First-principles data

crystal  space group  method  result  measured
HfZr$_{2}$N$_{4}$  Fd-3m  r2SCAN  ρ$_{calc}$ 7.33 g/cm^3; energy relative to the most stable decomposition products 51 meV atom⁻¹; cohesive energy of the solid 7.05 eV atom⁻¹  -
YFeSc$_{2}$O$_{6}$  P2$_{1}$  r2SCAN+U  ρ$_{calc}$ 4.86 g/cm^3; energy relative to the most stable decomposition products 81 meV atom⁻¹  -
Hg$_{2}$PoTe  Cmmm  r2SCAN+rVV10  ρ$_{calc}$ 7.97 g/cm^3; energy relative to the most stable decomposition products 70 meV atom⁻¹; cohesive energy of the solid 1.64 eV atom⁻¹; total DOS at the Fermi energy 0.01 per eV per atom  -
CBi$_{2}$  P4/mmm  r2SCAN+rVV10  ρ$_{calc}$ 9.05 g/cm^3; energy relative to the most stable decomposition products 339 meV atom⁻¹; cohesive energy of the solid 3.93 eV atom⁻¹; total DOS at the Fermi energy 0.50 per eV per atom  -
Th$_{2}$HfZr$_{3}$Se$_{6}$S$_{6}$  P-1  r2SCAN+rVV10  ρ$_{calc}$ 6.17 g/cm^3; energy relative to the most stable decomposition products 114 meV atom⁻¹; cohesive energy of the solid 5.74 eV atom⁻¹  -
AuGeNbO5  Pca21  r2SCAN+rVV10  ρ$_{calc}$ 8.09 g/cm^3; energy relative to the most stable decomposition products 84 meV atom⁻¹; cohesive energy of the solid 5.54 eV atom⁻¹  -
Ni6TiO8  Fm-3m  r2SCAN+U  ρ$_{calc}$ 5.97 g/cm^3  -
GeV$_{2}$S$_{4}$  Pm  r2SCAN+rVV10  ρ$_{calc}$ 3.91 g/cm^3; cohesive energy of the solid 4.64 eV atom⁻¹; total DOS at the Fermi energy 0.008 per eV per atom  -
Rb$_{2}$SrBeH$_{6}$  P-1  r2SCAN  ρ$_{calc}$ 2.83 g/cm^3; energy relative to the most stable decomposition products 46 meV atom⁻¹; cohesive energy of the solid 2.52 eV atom⁻¹  -
Sb$_{2}$SiTe$_{4}$  R-3m  rev-vdW-DF2  ρ$_{calc}$ 6.10 g/cm^3; energy relative to the most stable decomposition products 72 meV atom⁻¹  -
CaMoO$_{3}$  P-1  r2SCAN  ρ$_{calc}$ 4.94 g/cm^3; energy relative to the most stable decomposition products 127 meV atom⁻¹; cohesive energy of the solid 5.77 eV atom⁻¹  CaMoO3 (perovskite type, Pnma): density 5.171 g/cm³ (X-ray cell volume)
Zr$_{5}$Al$_{3}$C$_{2}$  Cmcm  r2SCAN  ρ$_{calc}$ 5.39 g/cm^3; energy relative to the most stable decomposition products 42 meV atom⁻¹; cohesive energy of the solid 6.14 eV atom⁻¹; total DOS at the Fermi energy 0.36 per eV per atom  -